## LaCl3(10-10), top La atom (originally bonded to 8 Cl) carrying 3 CF3COO (the surface has 3 Cl fewer), 1.96 nm² cell
r²SCAN+rVV10 results
Bader charge of the La atom: 2.24 e
total ligand charge from Bader analysis: -2.35 e
outward atomic displacement of La: -0.02 Å
shortest bond length between the La atom and the surface: 2.90 Å
residual coordination number of the La atom to the surface: 5

## the gas-phase dissociative electron attachment e⁻ + Sc(NH2)(OiPr)2 → Sc(OiPr)2⁻ + NH2
PBE0-D3(BJ)//ωB97X-D3(BJ) results
remark: not checked against measurements
0 K thermochemical threshold energy: 3.51 eV

## individual germanium atom adsorbed on Si(111) whose outermost atoms are each terminated by one fluorine atom
transition-state theory on HSE06//r²SCAN+rVV10 with r²SCAN+rVV10's prefactor results
remark: the same calculation in r2SCAN+rVV10 missed its lab check on barriers; the adatom is metastable, as it's lower once it enters or rearranges the surface; an idealized termination; only a scale, as the barrier is under 3 kT
single-path hopping rate in the most favorable direction at 400 °C: 9.7e+10 s⁻¹

## Br-doped 2H-WSe2 (P63/mmc, 6.25% of Se sites substituted, 2.0×10²¹ cm⁻³), bulk layered crystal, periodic array of neutral dopants, at the undoped r2SCAN+rVV10 lattice, no spin-orbit coupling
r²SCAN on r²SCAN+rVV10 geometries results
remark: the same calculation in HSE06 missed its lab check
rigid-band conductivity effective mass of the pure host at the same free-electron density: 0.635 m_e
bare plasma energy for the same number of electrons in the rigid bands of the undoped host: 2.09 eV

## (101) surface of α-cristobalite SiO2 with 4.9 Q³ silanols per nm², reaction O-Si(SiCl3)Cl(OH)* + H2O → O-Si(SiCl3)(OH)2* + HCl (co-reactant's ligand exchange; following O-H* + Si2Cl6 → O-Si(SiCl3)Cl2* + HCl and then O-Si(SiCl3)Cl2* + H2O → O-Si(SiCl3)Cl(OH)* + HCl; the grafted Si is bonded to one O of the surface; SiCl3 = trichlorosilyl), 1.63 nm² cell
RPBE//r²SCAN+rVV10 results
remark: not checked against measurements
initial-state adsorption energy ΔE_ads (negative if energetically favourable): -0.43 eV
reaction energy with reactants and products at infinite separation: -0.27 eV
reaction energy ΔE at the best site sampled, with reactants and products at infinite separation: -0.30 eV
reaction energy from isolated reactants to adsorbed products (before desorption): -0.30 eV
gaseous product desorption energy: 0.03 eV

## crystalline Ru(CF3COCHCOCF3)3, molecular crystal, space group P21/c, 4 formula units per primitive cell, hypothetical packing copied from the Cr analogue
rev-vdW-DF2 results
remark: this method missed its lab check on differences between like compounds; this functional's sublimation energies depend on the pseudopotentials
static sublimation energy without vibrational contributions: 123.6 kJ mol⁻¹
heat of sublimation at 298 K (approximated as static energy − 2RT): 118.6 kJ mol⁻¹
intermolecular cohesive energy (molecules fixed in their crystal conformation): 129.9 kJ mol⁻¹
ΔE_relax (isolated molecule, crystal geometry → optimized geometry): -6.4 kJ mol⁻¹

## one NH3 molecule on free-standing monolayer h-BN with a 13-atom hole of the three rings about one B, singly H-terminated at all 9 rim atoms
HSE06-D3(BJ) on r²SCAN+rVV10 geometries results
remark: r2SCAN+rVV10 missed its lab check on the few such cases measured; partly strain, at r2SCAN+rVV10's lattice constant
penetration barrier relative to the physisorption minimum: 0.056 eV

## decomposition step of surface-bound cyclic CH2CH2CH2CH2CHCH to cyclic CH2CH2CH2CHCHCH plus adsorbed H on Si/Ti-terminated Ti5Si3(0001)
r²SCAN+rVV10//rev-vdW-DF2 results
remark: not checked against measurements; run without spin, with rev-vdW-DF2's change with spin added; the program warned about an electronic state
reaction energy with each species adsorbed separately: -0.97 eV

## gas-phase proton-transfer reaction MoOCl2F2 + HF → MoOClF3 + HCl
ωB97X-D3(BJ) results
ΔS‡ (298 K, 1 bar, singlet path, vs. separated reactants): -147.1 J/(mol K)
ZPE correction to the singlet barrier height measured from the isolated reactants: -1.8 kJ mol⁻¹

## HZO (Pc), Ta–La defect pair (Ta_Hf–La_Hf), polar orthorhombic phase, Hf and Zr in alternate (001) planes, charge 0
r²SCAN results
remark: such values missed their lab check
O 1s XPS binding energy shift from the pristine host (initial-state approximation, one atom 4.1 Å away from the defect center): -0.13 eV

## rutile germanium dioxide (P42/mnm), vacancy–N defect pair (V_O–N_O), charge 0, spin 1/2, about C2v symmetry, nucleus: Ge with 1 N at 1.88 Å and 5 O at 1.90 to 1.98 Å, 6.25 Å from the atom with the most spin
HSE06 results
remark: this charge is never the stable one; the isotropic part lacks core polarization
⁷³Ge Fermi contact hyperfine interaction: -62.0 MHz
⁷³Ge anisotropic hf coupling A_aniso (A∥ = A_iso + 2A_aniso): -1.51 MHz

## product complex of the gas-phase reaction Hf(MeCp)2(CH3)2 + SiH(NH2)3 → HfH(MeCp)(CH3)2 + Si(NH2)3(cyclo[C(CH3)CHCHCHCH]), singlet; second reactant: a molecular model of a hydride on nitride; surface modeled: silicon nitride
ωB97X-D3(BJ) results
r(Hf–C) of the scissile bond: 4.50 Å
Hf-C Mayer bond order (bond broken by the reaction): 0.00
r(Si–H) of the scissile bond: 3.05 Å
Si-H Mayer bond order (bond broken by the reaction): 0.00
d(Hf–H) for the bond formed by the reaction: 1.92 Å
bond order (Mayer) of the Hf–H bond formed on going from reactants to products: 0.98